Simulation summary

Cd on In's site in zinc-blende InP (F-43m) (charge -1) was studied in r2SCAN meta-GGA (remark: such values missed their lab check, which had only other elements; one k-point can split like atoms by about 0.3 eV), where its initial-state contribution to the P 2p XPS binding-energy shift from the pristine crystal, averaged over 4 atoms 2.5 Å from the defect centre equals -0.52 eV and its initial-state contribution to the In 3d XPS binding-energy shift from the pristine crystal, averaged over 11 atoms 4.2 Å from the defect centre equals -0.30 eV. An O atom (bonded to 2 In and 1 Ga; 3.66 Å from the defect) at an O vacancy (charge +2; the missing O was bonded to 2 In, 1 Ga and 1 Zn; nearest metals Ga at 2.0 Å, In at 2.1 Å, Zn at 2.2 Å, In at 2.2 Å and In at 3.4 Å) in amorphous indium gallium zinc oxide with an atomic ratio of In:Ga:Zn = 3:2:1 was studied in r2SCAN meta-GGA (remark: not checked against measurements; a learned potential made the glass; without the cell's charged background, about 0.2 eV higher per unit of positive charge; with the core hole its sign may differ), where its initial-state ΔBE(O 1s) vs. the O mean in the defect-free film equals 0.07 eV and its initial-state ΔBE(O 1s) vs. the same atom without the defect equals 0.10 eV. Within r2SCAN on HSE06 geometries, V_O-Al_Ge in rutile germanium(IV) oxide (P42/mnm) (charge 0, spin 1/2, about C2v symmetry, nucleus: Ge with 6 O at 1.86 to 1.93 Å, 3.41 Å from the atom with the most spin) (remark: this charge is never the stable one; the isotropic part lacks core polarization) is found to have an isotropic ⁷³Ge hyperfine constant of -41.6 MHz and an anisotropic ⁷³Ge hyperfine coupling constant b (A∥ = a + 2b) of -1.51 MHz. Within harmonic transition-state theory on rev-vdW-DF2, the reaction Mo((CH3)3CN)2Cl2* → Mo((CH3)3CN)Cl2* + (CH3)3CN* on Mo(110) precovered with 2.3 (CH3)3CN per nm² (1.75 nm² cell) (remark: this method missed its lab check on clean surfaces' barriers; the barrier may be too high, as the path starts above the reactants' lowest state; may be too fast, as any rise to the separated fragments isn't counted) is found to have a log10(reaction probability per collision from the gas) at 300 °C, site blocking by the layer ignored of 0.0. An O atom (bonded to 1 H at 0.96 Å, 1 Zn at 1.96 Å and 2 In at 2.20 to 2.36 Å; bonded to the added H; 3.1 Å into the amorphous InGaZnO4 from the interface) at an O vacancy with added H (charge +3; 2.1 Å into the amorphous InGaZnO4 from the interface) in a stack of amorphous Al2O3 on amorphous InGaZnO4 was studied in r2SCAN ΔSCF on HSE06 geometries (remark: atoms' shifts narrowly missed their lab check; one small model of the interface; includes a wider rearrangement of the stack; an unsure alignment; atoms move off their sites; the passivant doesn't stay bonded at the defect), where its defect-induced shift in the O 1s binding energy of the same atom equals 2.47 eV. Nb_Hf-Lu_Hf in monoclinic hafnium(IV) oxide (in its lowest form at each charge) was studied in HSE06 hybrid DFT (remark: the supercell may bias an open shell's anisotropy; not checked against measurements), where its dE_f/dε_∥ ((001) biaxial strain, tension positive, charge state +1, EF = E_VBM) equals -22 meV/% and its ∂E_form/∂ε for [100] uniaxial loading with free lateral relaxation, tensile strain positive, charge +1, Fermi energy at the VBM equals 1 meV/%. The etch step (*C)3CH + OH(g) → (*C)3C• + H2O(g) (OH• taking H) on diamond(111) with a full monolayer of H on the top C atoms, one each (0.88 nm² cell) was studied in r2SCAN+rVV10, where its zero-point vibrational energy correction to the overall reaction energy, separated reactants to separated products equals 0.01 eV. Sb_Si-P_Ge in zinc-blende SiGe (F-43m) (an ordered alloy, charge +1, spin 1/2, about C3v symmetry) was studied in HSE06 hybrid DFT, where its summed spin population Σρ(Ge) equals 0.29 electrons, its summed spin population Σρ(P) equals 0.26 electrons, its summed spin population Σρ(Sb) equals 0.23 electrons and its summed spin population Σρ(Si) equals 0.23 electrons. V_O near the SiO2/Si(001) interface (0.3 Å into the Si from interface 1) was studied in TASK (remark: one site in one model; shallow levels aren't counted), where its most stable charge state over the full Si bandgap equals 0.00 e. H_i-Be_Ga in beta-gallium sesquioxide (charge +1, spin 1/2, on the Ga site with 4 O at a mean 1.84 Å, about C1 symmetry, nucleus: Ga with 4 O at 1.82 to 1.87 Å, 3.36 Å from the atom with the most spin) was studied in r2SCAN on HSE06 geometries, where its ⁶⁹Ga quadrupole coupling constant equals 21.3 MHz and its Voronoi spin population of the atom equals -0.002 electrons. V_N-P_N in gallium mononitride (GaN) (net spin 1 μB at charge +2 and 0 μB at charge +1) was studied in HISS (remark: one charge is never the lowest (negative U); such barriers missed their lab check, and real ones can be far lower), where its classical electron-capture energy barrier from the crossing of the configuration-coordinate curves, initial charge +2 equals 1.45 eV, its Marcus barrier height for electron trapping at the defect with charge +2 equals 1.53 eV, its classical hole capture barrier at charge +1 from the configuration coordinate diagram equals 0.00 eV and its Marcus barrier for hole capture in charge state +1 equals 0.00 eV. Within ωB97M-V//ωB97X-D3(BJ), the gas-phase ion-pair formation e⁻ + TeCl(NHtBu) → TeCl⁻ + NHtBu⁺ (rearranged) + e⁻ (remark: not checked against measurements) is found to have a thermochemical threshold at 0 K of 4.83 eV. Within r2SCAN with HSE06 band edges, the point defect W_Al in tetragonal InAlP2 (P-4m2) (remark: spin-orbit coupling matters here, and is left out; less sure for a partly filled d or f shell) is found to have a (+/0) thermodynamic transition level above the valence band edge of 1.33 eV, a (+/0) thermodynamic transition level below the conduction band edge of 0.94 eV, a (0/-) thermodynamic transition level above the valence band edge of 1.81 eV and a (0/-) thermodynamic transition level below the conduction band edge of 0.46 eV. the reaction RuCl4* + Zn* → RuCl3* + ZnCl* on Ru(0001) precovered with 15.7 Zn per nm² (1.02 nm² cell) was studied in RPBE//rev-vdW-DF2 (remark: the path's real top is probably higher; the barrier may be too low, as DFT didn't follow the whole path; only an estimate, as no saddle converged; the top lies below the separated reactants or products), where its E_act vs. separately adsorbed reactants equals -0.19 eV. the hydrolysis of the Si–O bond of SiH3-OH in aqueous solution (3 further explicit waters, in pure water, associative path) was studied in B3LYP-D4/C-PCM (remark: this method missed its lab check), where its G(top) − G(bottom) at 25 °C for the two points that set the ωB97M-V barrier equals 98.1 kJ/mol. GaSb (F-43m) with Cd replacing 1.56% of the Ga atoms (2.7×10²⁰ cm⁻³) (periodic array of neutral dopants, at the undoped r2SCAN+rVV10 lattice, no spin-orbit coupling) was studied in TASK on r2SCAN geometries (remark: not checked against measurements), where its penetration of the Fermi level into the valence band equals 0.170 eV and its distance of the Fermi level below the bottom of the conduction band equals 1.037 eV.